{"formula": "cubic InSr2SbO6", "sg": "Fm-3m, no. 225", "xc": "r2SCAN shifted to the HSE06 gap", "zero-frequency electronic refractive index": 1.89, "high-frequency dielectric constant": 3.57, "n(589 nm)": 1.92, "Abbe no.": 37, "direct-transition absorption onset at α = 1 × 10⁴ cm⁻¹ [eV]": 4.09, "calculated blueshift of the absorption onset from the bandgap [eV]": 0.89}
{"formula": "Fe7Co2", "sg": "P-3m1", "xc": "DFT (r2SCAN)", "plasma energy ħω_p [eV]": 5.83, "RMS Fermi velocity [×10⁵ m/s]": 6.79, "ρ·λ [×10⁻¹⁶ Ω m²]": 11.5, "lowest plasma frequency ωp [eV]": 5.80, "ħω_p (max) [eV]": 5.84, "ρλ product along the best axis [×10⁻¹⁶ Ω m²]": 11.1}
{"formula": "CaZnSnF6", "sg": "P312", "xc": "DFT (r2SCAN)", "closest Zn–F contact distance [Å]": 2.04, "closest Ca–F contact distance [Å]": 2.25, "closest Sn–F contact distance [Å]": 2.42}
{"formula": "orthorhombic TiPr2O5", "sg": "Pnma, no. 62", "xc": "r2SCAN shifted to the HSE06 gap", "refractive index at 589 nm for light polarized along a": 2.03, "RI at 589 nm (along b)": 2.02, "refractive index nc at 589 nm": 2.04}
{"formula": "Au4Zn2In", "sg": "R-3m", "xc": "DFT (r2SCAN)", "CIE 1976 lightness": 93, "CIE a*": 1, "color parameter b*": 4, "CIELAB chroma C*": 4}
{"formula": "KC3O4N5", "sg": "P21/c", "xc": "DFT (r2SCAN)", "C46 [GPa]": -0.2}
{"formula": "orthorhombic GaKCs2P2", "sg": "Ibam, no. 72", "xc": "r2SCAN+rVV10", "mean Bader atomic volume of cesium [Å3]": 40.1, "mean Bader atomic volume of potassium [Å3]": 20.2, "mean Bader atomic volume of gallium [Å3]": 15.2, "mean Bader atomic volume of phosphorus [Å3]": 36.9}
{"formula": "tetragonal Au4Cu2Ca", "sg": "I4/mmm, no. 139", "xc": "DFT (r2SCAN)", "Ca 3d projected DOS at the Fermi level (states/eV per Ca atom)": 0.26, "Cu 3d projected DOS at the Fermi level (states/eV per Cu atom)": 0.18, "Au 5d projected DOS at the Fermi level (states/eV per Au atom)": 0.068}
{"formula": "hexagonal AlNbTa2B8", "sg": "P6/mmm, no. 191", "xc": "DFT (r2SCAN)", "real part of the dielectric function at 633 nm": -5.6, "dielectric loss factor ε″ at 633 nm wavelength": 21}
{"formula": "orthorhombic Al5Sc3", "sg": "Cmcm, no. 63", "xc": "DFT (r2SCAN)", "hyperbolic window width [eV]": 0.00, "average interband ε₂ between 800 and 2500 nm": 38}
{"formula": "tetragonal CuMnHf2", "sg": "P4/mmm, no. 123", "xc": "DFT (r2SCAN)", "spectral position of the reflectivity minimum [nm]": 400, "dip reflectivity R_dip [%]": 38}
{"formula": "lammerite-beta (cupric arsenate)", "xc": "r2SCAN shifted to the HSE06 gap", "direct-transition absorption onset at α = 1 × 10⁴ cm⁻¹ [eV]": 3.72, "calculated blueshift of the absorption onset from the bandgap [eV]": 0.12, "direct-transition absorption onset at α = 10 × 10⁴ cm⁻¹ [eV]": 4.00, "α_dir(589 nm) [per μm]": 0.00, "ideal solar cell efficiency for a 0.5 μm thick absorber with direct absorption only [%]": 0.7}
{"formula": "tetragonal Sn4Mg3ScSr2", "sg": "P-4m2, no. 115", "xc": "DFT (r2SCAN)", "CIE 1976 lightness": 74, "CIE a*": -1, "color parameter b*": -2, "CIELAB chroma C*": 2}
{"formula": "triclinic C2H14CuF8N2O4V2", "sg": "P-1, no. 2", "xc": "r2SCAN+U+rVV10 shifted to the HSE06 gap", "direct-transition absorption onset at α = 1 × 10⁴ cm⁻¹ [eV]": 3.45, "calculated blueshift of the absorption onset from the bandgap [eV]": 0.00, "direct-transition absorption onset at α = 10 × 10⁴ cm⁻¹ [eV]": 3.53, "α_dir(589 nm) [per μm]": 0.00, "ideal solar cell efficiency for a 0.5 μm thick absorber with direct absorption only [%]": 1.1}
{"formula": "cubic RuCo4Hf", "sg": "F-43m, no. 216", "xc": "DFT (r2SCAN)", "volume-normalised absorption cross-section of a small spherical particle in water over 400–700 nm [μm²/μm³]": 11, "volume-normalised absorption cross-section of a small spherical particle in water over 700–1350 nm [μm²/μm³]": 3.8}
{"formula": "monoclinic Pu2NpK2S6", "sg": "C2/m, no. 12", "xc": "hybrid DFT (HSE06)", "calculated Eg (direct) [eV]": 1.99}
{"formula": "tetragonal Zn2Pt2Sr", "sg": "I4/mmm, no. 139", "xc": "DFT (r2SCAN)", "average Bader charge of Sr [e]": 1.43, "average Bader charge of Pt [e]": -0.86, "average Bader charge of Zn [e]": 0.15}
{"formula": "tetragonal Pd5CrSb", "sg": "P4/mmm, no. 123", "xc": "DFT (r2SCAN)", "main component Vzz of the EFG tensor at Cr [×10²¹ V/m²]": -0.86, "EFG asymmetry parameter η at the Cr site": 0.00, "absolute value of the nuclear quadrupole coupling constant of chromium [MHz]": 3.11, "highest nuclear quadrupole resonance frequency of chromium [MHz]": 1.56, "main component Vzz of the EFG tensor at Sb [×10²¹ V/m²]": -4.18, "EFG asymmetry parameter η at the Sb site": 0.00}
{"formula": "orthorhombic Y3SbS", "sg": "Pnma, no. 62", "xc": "r2SCAN+rVV10", "average volume per atom [Å^3/atom]": 25.3}
{"formula": "orthorhombic RuMn5Ta6", "sg": "Immm, no. 71", "xc": "DFT (r2SCAN)", "unscreened Drude plasma energy [eV]": 4.29, "smallest principal value of unscreened ħω_p [eV]": 4.21, "energy of the lowest plasmon mode [eV]": 22.59, "fraction of incident sunlight absorbed by an opaque specimen [%]": 45, "light transmittance τv of a 10 nm layer [%]": 11, "hyperbolic window width [eV]": 0.00}
{"formula": "C12H12O6P2", "sg": "P21/c", "xc": "r2SCAN+rVV10 shifted to the HSE06 gap", "RI at 589 nm (along b)": 1.65, "refractive index (589 nm, 30° from c)": 1.85, "RI at 589 nm (vibration direction 20° from a)": 2.19}
{"formula": "tetragonal Al3CuSc4", "sg": "P4/mmm, no. 123", "xc": "DFT (r2SCAN)", "average Bader charge of Sc [e]": 1.34, "average Bader charge of Cu [e]": -1.45, "average Bader charge of Al [e]": -1.31}
{"formula": "CaIrSiN", "sg": "P4/nmm", "xc": "DFT (r2SCAN)", "real part of the dielectric function at 633 nm": 3.4, "dielectric loss factor ε″ at 633 nm wavelength": 9.4}
{"formula": "SrMnInCl5", "sg": "C2/c", "xc": "hybrid DFT (HSE06)", "maximum magnitude of the atomic-sphere moment μ(Mn) [μB]": 4.36}